DFT results

r2SCAN+rVV10 run on WMo2Te4Se2 (space group P3m1) finished: electrons per atom (filled shells, W 5d) = 4.9, band centre from the valence band top (filled shells, W 5d) = -3.24 eV, electrons per atom (filled shells, Mo 4d) = 5.5, band centre from the valence band top (filled shells, Mo 4d) = -2.25 eV, electrons per atom (filled shells, Te 5s) = 1.8, band centre from the valence band top (filled shells, Te 5s) = -11.28 eV
r2SCAN meta-GGA run on SrPt2AlSn (space group P4/nmm) finished: electrons per atom (filled shells, Sn 5p) = 3.0, band centre from the Fermi level (filled shells, Sn 5p) = -3.38 eV
r2SCAN meta-GGA run on La8Ir5Cu (space group I-4) finished: electrons per atom (filled shells, La 5d) = 2.1, band centre from the Fermi level (filled shells, La 5d) = -2.50 eV, electrons per atom (filled shells, La 4f) = 0.2, band centre from the Fermi level (filled shells, La 4f) = -2.13 eV, electrons per atom (filled shells, Ir 5d) = 8.1, band centre from the Fermi level (filled shells, Ir 5d) = -2.47 eV
r2SCAN meta-GGA run on Ni4CoFeS8 (space group F-43m) finished: electrons per atom (filled shells, S 3p) = 4.6, band centre from the Fermi level (filled shells, S 3p) = -3.86 eV
r2SCAN meta-GGA run on Ag2Hf3OF12 (space group R-3m) finished: electrons per atom (filled shells, Ag 4d) = 10, band centre from the valence band top (filled shells, Ag 4d) = -0.67 eV, electrons per atom (filled shells, Hf 5d) = 1.4, band centre from the valence band top (filled shells, Hf 5d) = -5.29 eV, electrons per atom (filled shells, O 2p) = 4.9, band centre from the valence band top (filled shells, O 2p) = -3.11 eV
r2SCAN meta-GGA run on Cu2HgMnS4 (space group I-42m) finished: electrons per atom (filled shells, Cu 3d) = 9.6, band centre from the Fermi level (filled shells, Cu 3d) = -2.32 eV, electrons per atom (filled shells, Hg 5d) = 9.9, band centre from the Fermi level (filled shells, Hg 5d) = -6.86 eV, electrons per atom (filled shells, Mn 3d) = 5.3, band centre from the Fermi level (filled shells, Mn 3d) = -2.91 eV
r2SCAN meta-GGA run on Sc4Ru3Si (space group P4/mmm) finished: electrons per atom (filled shells, Sc 3d) = 1.8, band centre from the Fermi level (filled shells, Sc 3d) = -1.92 eV, electrons per atom (filled shells, Ru 4d) = 7.5, band centre from the Fermi level (filled shells, Ru 4d) = -1.79 eV, electrons per atom (filled shells, Si 3p) = 3.1, band centre from the Fermi level (filled shells, Si 3p) = -2.89 eV
r2SCAN+rVV10 run on BaAg2TiSe3S (space group P1) finished: electrons per atom (filled shells, Ag 4d) = 9.8, band centre from the valence band top (filled shells, Ag 4d) = -4.37 eV, electrons per atom (filled shells, Ba 5p) = 6.0, band centre from the valence band top (filled shells, Ba 5p) = -13.58 eV, electrons per atom (filled shells, Ti 3d) = 2.7, band centre from the valence band top (filled shells, Ti 3d) = -3.01 eV
r2SCAN meta-GGA run on Sc2Pd2Si3 (space group Cmcm) finished: electrons per atom (filled shells, Sc 3d) = 1.9, band centre from the Fermi level (filled shells, Sc 3d) = -2.23 eV, electrons per atom (filled shells, Pd 4d) = 9.2, band centre from the Fermi level (filled shells, Pd 4d) = -4.24 eV, electrons per atom (filled shells, Si 3p) = 3.1, band centre from the Fermi level (filled shells, Si 3p) = -3.84 eV
r2SCAN meta-GGA run on KBa2TcO6 (space group P21/c) finished: electrons per atom (filled shells, O 2p) = 5.0, band centre from the valence band top (filled shells, O 2p) = -1.73 eV
r2SCAN meta-GGA run on Nb5Se4 (space group I4/m) finished: electrons per atom (filled shells, Nb 4d) = 4.4, band centre from the Fermi level (filled shells, Nb 4d) = -2.94 eV, electrons per atom (filled shells, Se 4p) = 4.3, band centre from the Fermi level (filled shells, Se 4p) = -5.32 eV
r2SCAN+rVV10 run on C4H7K3O12P2 (space group P-1) finished: electrons per atom (filled shells, K 3p) = 6.0, band centre from the valence band top (filled shells, K 3p) = -10.73 eV, electrons per atom (filled shells, H 1s) = 0.5, band centre from the valence band top (filled shells, H 1s) = -5.32 eV, electrons per atom (filled shells, C 2p) = 2.2, band centre from the valence band top (filled shells, C 2p) = -5.17 eV